orthorhombic W2Cr intermetallic (#63) | r²SCAN | plasma frequency: 5.82 eV | root mean square (RMS) electron velocity on the Fermi surface: 6.49 ×10⁵ m/s | ρ·λ: 10.2 ×10⁻¹⁶ Ω m² | smallest principal plasma frequency: 5.59 eV | maximum Drude plasma frequency: 5.97 eV | product of resistivity and electron mean free path along the most favourable axis: 9.82 ×10⁻¹⁶ Ω m²
rhombohedral Mg3MnTa3N8 (magnesium manganese tantalum nitride) (#166) | r²SCAN | plasma frequency: 2.74 eV | root mean square (RMS) electron velocity on the Fermi surface: 4.44 ×10⁵ m/s | ρ·λ: 30.2 ×10⁻¹⁶ Ω m² | smallest principal plasma frequency: 1.68 eV | maximum Drude plasma frequency: 3.14 eV | product of resistivity and electron mean free path along the most favourable axis: 23.4 ×10⁻¹⁶ Ω m²
hexagonal LaIr2P (lanthanum iridium phosphide) (#180) | r²SCAN | plasma frequency: 2.25 eV | root mean square (RMS) electron velocity on the Fermi surface: 3.86 ×10⁵ m/s | ρ·λ: 38.8 ×10⁻¹⁶ Ω m² | smallest principal plasma frequency: 1.76 eV | maximum Drude plasma frequency: 2.45 eV | product of resistivity and electron mean free path along the most favourable axis: 33.5 ×10⁻¹⁶ Ω m²
tetragonal Ca2CuAu3Ge4 (calcium copper gold germanide) (#115) | r²SCAN | plasma frequency: 5.22 eV | root mean square (RMS) electron velocity on the Fermi surface: 7.80 ×10⁵ m/s | ρ·λ: 14.7 ×10⁻¹⁶ Ω m² | smallest principal plasma frequency: 4.95 eV | maximum Drude plasma frequency: 5.35 eV | product of resistivity and electron mean free path along the most favourable axis: 13.6 ×10⁻¹⁶ Ω m²